Computed values

r2SCAN+D3(BJ) run on ordered Sn0.8Si0.2S0.8Se1.2 (P3m1) finished: theoretical band gap = 0.54 eV
HSE06 run on Ni3AuSn2 (P6/mmm), P6/mmm ordering, 33% unlike pairs finished: theoretical band gap = 0.00 eV
r2SCAN run on Ga2AlP3 (Cm), at 3 GPa finished: theoretical band gap = 1.80 eV
HSEsol+SOC run on NiAs-type aluminum arsenide (P63/mmc), uniaxial [0001] strain of -1% finished: theoretical band gap = 0.00 eV [experiment: unstrained AlAs (zincblende, F-43m): band gap 2.15 eV (300 K, indirect)]
HSE03 run on NaSrHgBi (F-43m), -3% isotropic strain within the (001) plane finished: theoretical band gap = 0.44 eV
r2SCAN run on tungsten dioxide (WO2) (Fm-3m) finished: theoretical band gap = 0.00 eV
PBEsol run on Cu4Sn (R-3m) finished: theoretical band gap = 0.00 eV
LDA (VWN) run on CrFe2Al (F-43m) (remark: doubtful) finished: theoretical band gap = 0.00 eV
PBEsol run on ramsdellite titanium dioxide, uniaxial [001] strain of +2.4% finished: theoretical band gap = 2.57 eV [experiment: unstrained TiO2 (phase not stated): band gap 3.03 eV (0 K, direct)]
HISS run on Ta4Ni (I4/m), fixed Ta4Pd cell finished: theoretical band gap = 0.00 eV
optB88-vdW run on A15 Cr3Ir, at 15 GPa finished: theoretical band gap = 0.00 eV [experiment: Cr3Ir (Pm-3n) at ambient pressure: band gap 0 eV (a metal, no gap)]
GW (G0W0@r2SCAN) run on Cs2PbTe2 (Ibam), +2.4% biaxial strain in (001), no Poisson relaxation finished: theoretical band gap = 2.60 eV
HSE06 run on MgGa2GeN4 (Pmm2), fixed MgGa2SnN4 cell finished: theoretical band gap = 1.81 eV
PBEsol+DMFT run on Ir2Co7Ni (P3m1), at 20 GPa finished: theoretical band gap = 0.00 eV
r2SCAN-L run on Zr2W3TiC6 (P4mm), +1% isotropic strain within the (100) plane finished: theoretical band gap = 0.00 eV
AK13 run on ordered Cd0.25Mg0.75O (R-3m) finished: theoretical band gap = 3.33 eV
LAK run on AuAgSn4 (I-4m2) finished: theoretical band gap = 0.00 eV
evGW@r2SCAN run on KAlSe2 (I-42d), at 6 GPa finished: theoretical band gap = 4.86 eV
HSE03 run on LuAg4 (I4/m) finished: theoretical band gap = 0.00 eV
TPSSh run on ZnTe (P6422), at 6 GPa finished: theoretical band gap = 1.39 eV [experiment: ZnTe (phase not stated) at ambient pressure: band gap 2.26 eV (300 K, direct; zincblende and wurtzite not distinguished)]
HSE06 run on FeNi4Zn2Sn (P4/mmm), fixed FeIr4Zn2Sn cell finished: theoretical band gap = 0.00 eV
MGGAC run on TaMoCo5Cu (P4/mmm) finished: theoretical band gap = 0.00 eV
HSE06 run on PbCdSn2Se4 (P-1) finished: theoretical band gap = 0.00 eV
HSE06 run on ScTaP2 (P4/mmm), fixed ScZrP2 cell finished: theoretical band gap = 0.00 eV
HSE06 run on Rb2VF4 (I4/mmm), spins up-up-down finished: theoretical band gap = 3.14 eV
HSE06 run on CdTl4P4Se (R3m), uniaxial [1-100] strain of +1.2% finished: theoretical band gap = 0.00 eV
optPBE-vdW run on Zn2HgSe2Te (Cm) (remark: doubtful: the gap is so narrow that the bands may be crossed or inverted) finished: theoretical band gap = 0.10 eV
r2SCAN run on Al2O6BrCl (R3m), on the lattice of Tl2O6BrCl finished: theoretical band gap = 2.35 eV
DD-r2SCANH run on NaZrPO5 (C2/c) finished: theoretical band gap = 7.44 eV
r2SCAN run on ordered Ga0.6Al0.4P0.8As0.2 (R3m), +1% isotropic strain within the (0001) plane finished: theoretical band gap = 1.60 eV
GLLB-SC run on BaGe3Te4 (Pm), +1.5% biaxial strain in the (100) plane finished: theoretical band gap = 1.12 eV
HSE06 run on NiBiNO (P4/nmm) finished: theoretical band gap = 0.00 eV